Calculations on perovskite BaZrO3 with 1 Ca for Ba in 8 formula units (stress-free) with r²SCAN+rVV10 (remark: not checked against measurements) yield an energy relative to 0.875 perovskite BaZrO3 + 0.125 perovskite CaZrO3 of 105.6 meV per formula unit.